Simulation summary

| Formula | Space group | Case | lab value | Functional | E_f [eV/atom] |
|---|---|---|---|---|---|
| BeCo2Si | Fm-3m, no. 225 | - | - | r²SCAN | -0.49 |
| zinc blende indium arsenide | - | - | formation enthalpy = -58.6 kJ/mol, or -0.304 eV/atom (298 K) | HSEsol | -0.34 |
| thenardite-type cadmium orthosilicate | - | - | - | HSE | -1.91 |
| Ti3GeO8 | C222, no. 21 | - | - | r²SCAN | -2.92 |
| NaLiBi2O6 | R3 | - | - | HSE | -1.11 |
| LaNiGa3 | Pmma | no spin | - | r²SCAN | -0.56 |
| ScSbF8 | C2/m, no. 12 | - | - | r²SCAN | -3.15 |
| Mg3Pt6HgGa2 | I4/mmm | - | - | r²SCAN | -0.71 |
| CsSe4S5 | P-1 | - | - | r2SCAN+rVV10 | -0.23 |
| Sr2OSe | Pmmn, no. 59 | - | - | r²SCAN | -2.63 |
| GaTi3O8 | P-1 | - | - | r2SCAN+U | -2.83 |
| AlGaZr | Cmmm, no. 65 | - | - | r²SCAN | -0.57 |
| Hf4NaC18S8 | P3m1, no. 156 | - | - | r2SCAN+rVV10 | -0.73 |
| ordered SrSn2TeSe1.5S0.5 | P3m1, no. 156 | - | - | r2SCAN+rVV10 | -1.00 |
| Ni6B5 | C2/c, no. 15 | - | - | r²SCAN | -0.26 |
| Sc23CuSe24S24 | P1, no. 1 | - | - | r²SCAN | -1.62 |
| Re2NiZn2TeO14 | P-3, no. 147 | - | - | r2SCAN+rVV10 | -1.49 |
| Ti2Ge3N | P63/mmc, no. 194 | - | - | GGA-PBEsol | -0.78 |
| ordered Ge0.5Si0.5P | R3m, no. 160 | - | - | r²SCAN | -0.09 |
| cubic pyrochlore cadmium pyroniobate | - | - | - | r²SCAN | -2.36 |
| Sc2Te3 (scandium(III) telluride) | R-3m, no. 166 | - | - | r²SCAN | -1.39 |
| Nb12Sn7O44 | P-1, no. 2 | - | - | r²SCAN | -2.52 |
| Hf12C8Sb9 | R-3m, no. 166 | - | - | r²SCAN | -0.72 |
| Be10MgC4N2 | R-3m, no. 166 | - | - | r²SCAN | -0.55 |